First-principles data

crystal, theory, remark, closest Al(ads)–Mo(surf) contact [Å], closest C(ads)–Mo(surf) contact [Å], length of the longest Al-C bond within the adsorbed species [Å]
Al(CH₃)₃_ads on molybdenum (321), rev-vdW-DF2, "some starts fell apart, so it may be short-lived", 2.75, 2.26, 2.27